DFT results

formula & space group & system & functional & remark & result \\
\hline
N$_{3}$NbTi$_{2}$ & P$\bar{3}$m1 & - & LAK & doubtful: it includes the strain energy of another functional's geometry & ΔH$_{f}$ -1.5 eV/atom \\
CaCdHg$_{6}$S$_{8}$ & P$\bar{4}$2m & 8 GPa & PBE+D3 & - & calculated band-gap energy 0.4 eV \\
CaCdCl4 & - & sheet, +3% uniaxial strain in its plane, at right angles to a shortest lattice vector, other dimensions held & HSE06 hybrid DFT & - & calculated band-gap energy 5.4 eV \\
BiSr & Cmcm & - & PET-OMAD-S (machine-learned potential) & - & volume per atom 36 Å³/atom \\